Computed values

At the optB88-vdW//r2SCAN+rVV10 level, bis(cyclopentadienyl)nickel adsorbed on amorphous SiO2 with 4.1 OH per 100 Å² of surface (cell footprint 1.45 nm²) (remark: not checked against measurements; one patch of a glass that a learned potential made; the slab has a lower form) shows a molecular ΔE_ads (negative for binding) of -1.04 eV.